DFT results

1. tetragonal perovskite BaTiO3, (001)-plane biaxial strain: -1%: rigid-ion Morse (force field) (remark: doubtful) min. optical phonon freq. at Γ (imag. as negative) 193.7 cm⁻¹
2. CuAu-I AlGaAs2: PBE min. optical phonon freq. at Γ (imag. as negative) 85.94 cm⁻¹
3. NiCu2 (I4/mmm): r2SCAN min. optical phonon freq. at Γ (imag. as negative) 162.8 cm⁻¹
4. MoS2, sheet, uniaxial strain of -1.6% in the sheet plane, transverse to the shortest primitive vector: GFN1-xTB (tight binding) min. optical phonon freq. at Γ (imag. as negative) 241.7 cm⁻¹
5. In4BAlAs5P (Cm): PET-OMat-S (machine-learned potential) min. optical phonon freq. at Γ (imag. as negative) 42.29 cm⁻¹
6. Y2InAlN4 (P2/m): PET-OMAD-S (machine-learned potential) min. optical phonon freq. at Γ (imag. as negative) -47.68 cm⁻¹
7. cubic GeTiO3: SevenNet-l3i5 (machine-learned potential) min. optical phonon freq. at Γ (imag. as negative) -282.7 cm⁻¹
8. YPdSn (F-43m): LDA min. optical phonon freq. at Γ (imag. as negative) 131.9 cm⁻¹
9. Hf2MoVO8 (Cmm2): MACE-MPA-0 (machine-learned potential) min. optical phonon freq. at Γ (imag. as negative) 80.43 cm⁻¹
10. CdAl (Fd-3m): PBEsol min. optical phonon freq. at Γ (imag. as negative) 96.48 cm⁻¹
11. GaSb (P4/mmm), fixed AlSb cell: PBE min. optical phonon freq. at Γ (imag. as negative) 79.38 cm⁻¹
12. GeSb2Te4, sheet: PBEsol min. optical phonon freq. at Γ (imag. as negative) 35.89 cm⁻¹
13. Cu6AlBi (Pmm2): PET-OMat-S (machine-learned potential) min. optical phonon freq. at Γ (imag. as negative) 63.72 cm⁻¹
14. CdHgZnS3 (P3m1): PET-MAD-S 1.6 (machine-learned potential) min. optical phonon freq. at Γ (imag. as negative) 27.58 cm⁻¹
15. SrGa2 (P6/mmm), -3% uniaxial strain along [1-100]: optB88-vdW min. optical phonon freq. at Γ (imag. as negative) 85.44 cm⁻¹
16. Zr2N2S (P63/mmc), +1.5% uniaxial strain along [1-100]: LDA min. optical phonon freq. at Γ (imag. as negative) 73.79 cm⁻¹, average electronic part of the relative permittivity 9.805, mean long-wavelength refractive index 3.131
17. Ag9CuIn2Sn4 (Cm): MACE-MPA-0 (machine-learned potential) min. optical phonon freq. at Γ (imag. as negative) 31.36 cm⁻¹
18. α-Ti (P6_3/mmc), (0001)-plane biaxial strain: +1%: MEAM (force field) min. optical phonon freq. at Γ (imag. as negative) 135.1 cm⁻¹
19. GeS, sheet, ε_biax = -0.5% in plane: PBE min. optical phonon freq. at Γ (imag. as negative) 85.61 cm⁻¹
20. Y2Fe2AlSb (Amm2): SevenNet-l3i5 (machine-learned potential) min. optical phonon freq. at Γ (imag. as negative) 102.2 cm⁻¹
21. Ni4Cd3Ge3 (P2/m): PBEsol min. optical phonon freq. at Γ (imag. as negative) 69.91 cm⁻¹
22. NiAs-type TiS, ε_[11-20] = -1.5%, uniaxial: PBEsol min. optical phonon freq. at Γ (imag. as negative) 254.8 cm⁻¹
23. Ta4Cr2N3 (C2/m): MACE-MPA-0 (machine-learned potential) min. optical phonon freq. at Γ (imag. as negative) 81.27 cm⁻¹
24. Cu4InBi (F-43m): PET-OMat-S (machine-learned potential) min. optical phonon freq. at Γ (imag. as negative) 67.34 cm⁻¹